compound, symmetry, theory, result
trigonal Co7Ni2, P-31m, r²SCAN, formation energy 0.0 eV per atom
monoclinic Ca2NiH4, C2/c, r²SCAN, field gradient Vzz (Ni) -0.96 ×10²¹ V/m²; field gradient's asymmetry (Ni) 0.75; quadrupole coupling size (Ni) 3.76 MHz; highest NQR line (Ni) 2.05 MHz